Computed values

At the HSE06 level, Fe2InS2 (I4/mmm, no. 139) (remark: doubtful: it includes the strain energy of another functional's geometry) shows an E_form of 0.24 eV/atom.

At the HSE12+SOC level, Sc6SiGeS4 (Pmmm, no. 47) (1 + 1 superlattice) shows an average volume per atom of 18.6 Å3/atom.

At the optB88-vdW level, Y3ZnN (Pm-3m, no. 221) shows a mean density of states in a window of roughly ±0.4 eV centred on EF of 0.807 states/eV per atom.

According to PBEsol, WO2 (Pnma, no. 62) has a mean density of states in a window of roughly ±0.4 eV centred on EF of 0.286 states/eV per atom.